DFT results

When an O atom (bonded to 3 Ga; to 4 Ga without the defect; 2.93 Å from the defect) at an O vacancy holding two H (charge +2; as one H on metal and a hydroxyl; the missing O was bonded to 3 Ga; nearest metals Ga at 1.8 Å, Ga at 2.1 Å, Ga at 2.1 Å, Ga at 3.1 Å and Ga at 3.6 Å) in a-In-Ga-O (cation ratio In:Ga = 1:5) is calculated with r²SCAN (remark: such values missed their lab check; a learned potential made the glass), the C_Q(¹⁷O) is 5.62 MHz and the asymmetry parameter of the nuclear quadrupole interaction is 0.23.
When an O atom (bonded to 3 Ga; 3.37 Å from the defect) at an O vacancy (charge +2; the missing O was bonded to 3 Ga; nearest metals Ga at 1.8 Å, Ga at 2.0 Å, Ga at 2.4 Å, Ga at 3.2 Å and Ga at 3.2 Å) in a-Ga-Zn-O (cation ratio Ga:Zn = 5:1) is calculated with LAK on r²SCAN geometries (remark: such values missed their lab check; a learned potential made the glass), the C_Q(¹⁷O) is 5.95 MHz.
When an O atom (bonded to 2 In and 1 Ga; 3.03 Å from the defect) at interstitial H (charge -1; as H on metal; nearest metals Ga at 1.6 Å, In at 2.1 Å, Zn at 2.9 Å, Zn at 3.4 Å and Zn at 3.4 Å) in amorphous In-Ga-Zn oxide (In:Ga:Zn = 1:2:1) is calculated with LAK on r²SCAN geometries (remark: such values missed their lab check; a learned potential made the glass; usually not the lowest form at this charge; includes a lasting rearrangement of the glass), the C_Q(¹⁷O) is 5.79 MHz.
We ran HSE06 on r²SCAN geometries on an O atom (bonded to 2 In and 2 Zn; 3.67 Å from the defect) at an O vacancy (charge +2; the missing O was bonded to 2 In and 2 Zn; nearest metals Zn at 2.1 Å, Zn at 2.2 Å, In at 2.3 Å, In at 2.8 Å and In at 3.3 Å) in a-In-Zn-O (cation ratio In:Zn = 1:1) (remark: such values missed their lab check; a learned potential made the glass) and found that its C_Q(¹⁷O) is 1.54 MHz.
When an O atom (bonded to 3 Ga; 3.29 Å from the defect) at an O vacancy (charge 0; the missing O was bonded to 2 Ga and 1 Zn; nearest metals Ga at 1.4 Å, Zn at 1.7 Å, Ga at 1.8 Å, Zn at 3.3 Å and Ga at 3.5 Å) in a-Ga-Zn-O (cation ratio Ga:Zn = 2:1) is calculated with HSE06 on r²SCAN geometries (remark: such values missed their lab check; a learned potential made the glass), the C_Q(¹⁷O) is 5.25 MHz.
We ran r²SCAN on an O atom (bonded to 2 Ga and 1 Zn at 1.80 to 1.95 Å) in a-Ga-Zn-O (cation ratio Ga:Zn = 1:1) (defect-free, quenched sample 4) (remark: such values missed their lab check; a learned potential made the glass; the sign means little, as η is near 1) and found that its C_Q(¹⁷O) is 4.66 MHz and its asymmetry parameter of the nuclear quadrupole interaction is 0.93.
We ran LAK on r²SCAN geometries on an O atom (bonded to 2 In and 2 Zn; 3.73 Å from the defect) at an O vacancy holding two H (charge +2; as one H on metal and a hydroxyl; the missing O was bonded to 4 In; nearest metals In at 2.1 Å, In at 2.3 Å, In at 2.5 Å, In at 2.6 Å and Ga at 3.3 Å) in amorphous mixed oxide of indium, gallium and zinc in the atomic proportions 4:1:1 (remark: such values missed their lab check; a learned potential made the glass) and found that its C_Q(¹⁷O) is 2.77 MHz.
When an O atom (of a hydroxyl; neighbours Zn at 2.01 Å (which has 4 O), In at 2.08 Å (5 O), Zn at 2.30 Å (5 O); H at 1.000 Å; 1.0 Å from the defect) at interstitial H (charge -1; as a hydroxyl; nearest metals Zn at 2.5 Å, Zn at 2.6 Å, In at 2.7 Å, In at 2.7 Å and In at 2.8 Å) in amorphous In-Zn oxide (In:Zn = 5:1) is calculated with LAK on r²SCAN geometries (remark: such values missed their lab check; a learned potential made the glass; it may ionize in a larger cell; metals trap two of the electrons, and in HSE06 such forms are almost never as stable as charge +1), the C_Q(¹⁷O) is -4.57 MHz and the asymmetry parameter of the nuclear quadrupole interaction is 0.67.
We ran HSE06 on r²SCAN geometries on an O atom (bonded to 2 In, 1 Ga and 1 Zn; 2.74 Å from the defect) at interstitial H (charge -1; as a hydroxyl; nearest metals Ga at 2.2 Å, Zn at 2.3 Å, In at 2.4 Å, In at 3.0 Å and In at 3.0 Å) in amorphous mixed oxide of indium, gallium and zinc in the atomic proportions 2:1:1 (remark: such values missed their lab check; a learned potential made the glass; it may ionize in a larger cell; metals trap two of the electrons, and in HSE06 such forms are almost never as stable as charge +1) and found that its C_Q(¹⁷O) is -3.59 MHz.
When an O atom (bonded to 3 In and 1 Zn; 2.88 Å from the defect) at an O vacancy holding one H (charge -1; as H on metal; the missing O was bonded to 3 In and 1 Ga; nearest metals Ga at 1.8 Å, In at 2.2 Å, In at 2.4 Å, In at 2.5 Å and Ga at 3.4 Å) in amorphous In-Ga-Zn oxide (In:Ga:Zn = 2:1:2) is calculated with LAK on r²SCAN geometries (remark: such values missed their lab check; a learned potential made the glass; it may ionize in a larger cell; metals trap two of the electrons, and in HSE06 such forms are almost never as stable as charge +1), the C_Q(¹⁷O) is 3.07 MHz.
We ran HSE06 on r²SCAN geometries on an O atom (bonded to 3 Ga; 3.07 Å from the defect) at an O vacancy (charge 0; the missing O was bonded to 3 Ga; nearest metals Ga at 1.6 Å, Ga at 2.5 Å, Zn at 2.6 Å, Ga at 2.6 Å and Ga at 3.3 Å) in amorphous mixed oxide of indium, gallium and zinc in the atomic proportions 1:3:2 (remark: such values missed their lab check; a learned potential made the glass) and found that its C_Q(¹⁷O) is 5.75 MHz.
We ran HSE06 on r²SCAN geometries on an O atom (bonded to 2 In and 1 Ga; 3.78 Å from the defect) at interstitial H (charge +1; as a hydroxyl; nearest metals Ga at 2.4 Å, Ga at 2.5 Å, In at 2.7 Å, Ga at 2.9 Å and Ga at 3.0 Å) in amorphous mixed oxide of indium, gallium and zinc in the atomic proportions 2:3:1 (remark: such values missed their lab check; a learned potential made the glass) and found that its C_Q(¹⁷O) is 6.47 MHz.
We ran r²SCAN on an O atom (bonded to 1 Ga and 3 Zn at 1.85 to 2.45 Å) in amorphous In-Ga-Zn oxide (In:Ga:Zn = 1:3:6) (defect-free, quenched sample 8) (remark: such values missed their lab check; a learned potential made the glass) and found that its C_Q(¹⁷O) is 2.57 MHz and its asymmetry parameter of the nuclear quadrupole interaction is 0.81.
We ran HSE06 on r²SCAN geometries on an O atom (bonded to 1 Ga and 2 Zn; 2.85 Å from the defect) at an O vacancy holding one H (charge -1; as H on metal; the missing O was bonded to 1 Ga and 3 Zn; nearest metals Ga at 1.8 Å, Zn at 2.1 Å, Zn at 2.2 Å, Zn at 2.8 Å and Zn at 3.2 Å) in a-Ga-Zn-O (cation ratio Ga:Zn = 1:2) (remark: such values missed their lab check; a learned potential made the glass; metals trap two of the electrons, and in HSE06 such forms are almost never as stable as charge +1) and found that its C_Q(¹⁷O) is 5.91 MHz.
When an O atom (bonded to 1 In and 2 Zn; to 1 In and 3 Zn without the defect; 1.97 Å from the defect) at interstitial H (charge -1; as a hydroxyl; nearest metals Zn at 2.5 Å, In at 2.7 Å, Zn at 2.7 Å, Zn at 2.8 Å and In at 3.1 Å) in amorphous mixed oxide of indium, gallium and zinc in the atomic proportions 2:1:3 is calculated with LAK on r²SCAN geometries (remark: such values missed their lab check; a learned potential made the glass; metals trap two of the electrons, and in HSE06 such forms are almost never as stable as charge +1; includes a lasting rearrangement of the glass), the C_Q(¹⁷O) is 3.45 MHz.
We ran HSE06 on r²SCAN geometries on an O atom (bonded to 4 Zn; 3.97 Å from the defect) at interstitial H (charge -1; as a hydroxyl; nearest metals Zn at 2.3 Å, Zn at 2.5 Å, Zn at 2.8 Å, Zn at 3.0 Å and Zn at 3.4 Å) in amorphous Ga-Zn oxide (Ga:Zn = 1:5) (remark: such values missed their lab check; a learned potential made the glass; metals trap two of the electrons, and in HSE06 such forms are almost never as stable as charge +1; includes a lasting rearrangement of the glass) and found that its C_Q(¹⁷O) is 1.78 MHz.
We ran LAK on r²SCAN geometries on an O atom (neighbours Ga at 1.82 Å (which has 4 O), Ga at 1.84 Å (5 O), Ga at 2.34 Å (4 O); 2.8 Å from the defect) at an O vacancy (charge 0; the missing O was bonded to 3 Ga; nearest metals Ga at 1.7 Å, Ga at 1.7 Å, Ga at 2.1 Å, Ga at 3.1 Å and Ga at 3.2 Å) in am-Ga2O3 (remark: such values missed their lab check; a learned potential made the glass; the sign means little, as η is near 1) and found that its C_Q(¹⁷O) is 4.34 MHz and its asymmetry parameter of the nuclear quadrupole interaction is 0.91.
We ran HSE06 on r²SCAN geometries on an O atom (bonded to 3 In and 1 Zn at 2.11 to 2.16 Å) in a-In-Zn-O (cation ratio In:Zn = 2:1) (defect-free, quenched sample 3) (remark: such values missed their lab check; a learned potential made the glass) and found that its C_Q(¹⁷O) is -2.41 MHz.
When an O atom (bonded to 1 In and 3 Zn at 1.94 to 2.20 Å) in a-In-Zn-O (cation ratio In:Zn = 1:2) (defect-free, quenched sample 6) is calculated with r²SCAN (remark: such values missed their lab check; a learned potential made the glass), the C_Q(¹⁷O) is 1.70 MHz and the asymmetry parameter of the nuclear quadrupole interaction is 0.11.
When an O atom (bonded to 2 In and 2 Ga at 1.94 to 2.38 Å) in a-In-Ga-O (cation ratio In:Ga = 2:1) (defect-free, quenched sample 6) is calculated with HSE06 on r²SCAN geometries (remark: such values missed their lab check; a learned potential made the glass), the C_Q(¹⁷O) is 3.46 MHz.
We ran HSE06 on r²SCAN geometries on an O atom (bonded to 2 In and 2 Ga; 3.54 Å from the defect) at interstitial H (charge -1; as a hydroxyl; nearest metals Ga at 2.3 Å, Ga at 2.5 Å, In at 2.5 Å, Ga at 2.9 Å and In at 3.0 Å) in a-In-Ga-O (cation ratio In:Ga = 1:2) (remark: such values missed their lab check; a learned potential made the glass; metals trap two of the electrons, and in HSE06 such forms are almost never as stable as charge +1; includes a lasting rearrangement of the glass) and found that its C_Q(¹⁷O) is -2.16 MHz.
When an O atom (bonded to 3 In; 1.97 Å from the defect) at interstitial H (charge -1; as a hydroxyl; nearest metals Ga at 2.4 Å, Ga at 2.4 Å, In at 3.0 Å, In at 3.0 Å and Zn at 3.3 Å) in amorphous In-Ga-Zn oxide (In:Ga:Zn = 3:1:1) is calculated with LAK on r²SCAN geometries (remark: such values missed their lab check; a learned potential made the glass; metals trap two of the electrons, and in HSE06 such forms are almost never as stable as charge +1; includes a lasting rearrangement of the glass), the C_Q(¹⁷O) is 3.87 MHz.
We ran LAK on r²SCAN geometries on an O atom (bonded to 1 In, 2 Ga and 1 Zn; 3.68 Å from the defect) at interstitial H (charge -1; as a hydroxyl; nearest metals Ga at 2.4 Å, In at 2.8 Å, Zn at 2.9 Å, Zn at 3.0 Å and Ga at 3.6 Å) in amorphous mixed oxide of indium, gallium and zinc in the atomic proportions 3:2:1 (remark: such values missed their lab check; a learned potential made the glass; it may ionize in a larger cell; metals trap two of the electrons, and in HSE06 such forms are almost never as stable as charge +1; includes a lasting rearrangement of the glass) and found that its C_Q(¹⁷O) is -2.76 MHz.
When an O atom (bonded to 4 In; 3.31 Å from the defect) at interstitial H (charge -1; as a hydroxyl; nearest metals Ga at 2.3 Å, Ga at 2.4 Å, In at 2.8 Å, In at 3.0 Å and In at 3.1 Å) in a-In-Ga-O (cation ratio In:Ga = 3:1) is calculated with LAK on r²SCAN geometries (remark: such values missed their lab check; a learned potential made the glass; it may ionize in a larger cell; metals trap two of the electrons, and in HSE06 such forms are almost never as stable as charge +1), the C_Q(¹⁷O) is -2.04 MHz.
When an O atom (bonded to 1 In and 3 Zn; 3.09 Å from the defect) at interstitial H (charge -1; as a hydroxyl; nearest metals Zn at 2.3 Å, In at 2.5 Å, Ga at 2.8 Å, In at 3.0 Å and Zn at 3.2 Å) in amorphous mixed oxide of indium, gallium and zinc in the atomic proportions 5:1:6 is calculated with HSE06 on r²SCAN geometries (remark: such values missed their lab check; a learned potential made the glass; it may ionize in a larger cell; metals trap two of the electrons, and in HSE06 such forms are almost never as stable as charge +1; includes a lasting rearrangement of the glass), the C_Q(¹⁷O) is 2.55 MHz.
When an O atom (bonded to 4 Zn at 1.96 to 2.12 Å) in a-In-Zn-O (cation ratio In:Zn = 1:5) (defect-free, quenched sample 6) is calculated with r²SCAN (remark: such values missed their lab check; a learned potential made the glass), the C_Q(¹⁷O) is 3.69 MHz and the asymmetry parameter of the nuclear quadrupole interaction is 0.30.
We ran HSE06 on r²SCAN geometries on an O atom (neighbours Ga at 1.84 Å (which has 3 O), Ga at 2.11 Å (4 O), Ga at 2.16 Å (6 O), Ga at 2.19 Å (5 O); 2.23 Å from the defect) at an O vacancy holding one H (charge -1; as H on metal; the missing O was bonded to 1 In and 3 Ga; nearest metals Ga at 1.8 Å, Ga at 2.0 Å, In at 2.5 Å, Ga at 2.5 Å and Ga at 3.1 Å) in amorphous In-Ga-Zn oxide (In:Ga:Zn = 1:4:1) (remark: such values missed their lab check; a learned potential made the glass; metals trap two of the electrons, and in HSE06 such forms are almost never as stable as charge +1; the sign means little, as η is near 1) and found that its C_Q(¹⁷O) is -2.44 MHz and its asymmetry parameter of the nuclear quadrupole interaction is 0.86.
When an O atom (bonded to 3 In; 2.72 Å from the defect) at interstitial H (charge -1; as a hydroxyl; nearest metals Zn at 2.4 Å, In at 2.7 Å, In at 2.8 Å, In at 2.8 Å and Ga at 3.4 Å) in amorphous In-Ga-Zn oxide (In:Ga:Zn = 4:2:3) is calculated with LAK on r²SCAN geometries (remark: such values missed their lab check; a learned potential made the glass; it may ionize in a larger cell; metals trap two of the electrons, and in HSE06 such forms are almost never as stable as charge +1; includes a lasting rearrangement of the glass), the C_Q(¹⁷O) is 5.65 MHz.
We ran HSE06 on r²SCAN geometries on an O atom (bonded to 4 In; 2.95 Å from the defect) at an O vacancy with one H 2.5 Å away (charge -1; as H on metal; the missing O was bonded to 2 In and 1 Ga; the metals nearest to the vacant site are In at 1.4 Å, Ga at 1.6 Å, In at 2.2 Å, In at 3.2 Å and In at 3.5 Å) in amorphous In-Ga-Zn oxide (In:Ga:Zn = 10:1:1) (remark: such values missed their lab check; a learned potential made the glass; metals trap two of the electrons, and in HSE06 such forms are almost never as stable as charge +1) and found that its C_Q(¹⁷O) is -2.12 MHz.
We ran LAK on r²SCAN geometries on an O atom (neighbours Ga at 2.01 Å (which has 4 O), Zn at 2.05 Å (4 O), Zn at 2.06 Å (4 O), In at 2.23 Å (6 O); 2.28 Å from the defect) at an O vacancy (charge +2; the missing O was bonded to 2 Ga and 2 Zn; nearest metals Ga at 1.7 Å, Zn at 2.1 Å, Ga at 2.5 Å, Zn at 2.7 Å and Ga at 3.1 Å) in amorphous InGaZnO4 with a low mass density of 4.75 g cm⁻³ (remark: such values missed their lab check; a learned potential made the glass; includes a lasting rearrangement of the glass; the sign means little, as η is near 1) and found that its C_Q(¹⁷O) is 3.79 MHz and its asymmetry parameter of the nuclear quadrupole interaction is 0.92.